Calculated properties

compound; symmetry; case; functional; remark; result
Co-Pd compound CoPd₇; I4/mmm; -; vdW-DF2; -; "D(E) averaged from about 0.2 eV below to about 0.2 eV above EF 1.431 states/eV per atom; spin polarization around the Fermi energy -45.05 %; maximum spin magnetic moment on a single atom 2.002 μ_B"
Ag-Ni compound Ag₈Ni; I4/mmm; (001)-plane biaxial strain: +3%; HSE12; doubtful; D(E) averaged from about 0.2 eV below to about 0.2 eV above EF 0.232 states/eV per atom
Mg-Y-Co compound Mg₃Y₄Co₂; P2/m; -; DFT (LDA); -; D(E) averaged from about 0.2 eV below to about 0.2 eV above EF 0.905 states/eV per atom
technetium gold fluoride (TcAuF₆); R-3; -; DFT (r2SCAN); doubtful: the average over energy may be far from the value at the Fermi level itself, and can even change the other way; D(E) averaged from about 0.2 eV below to about 0.2 eV above EF 1.449 states/eV per atom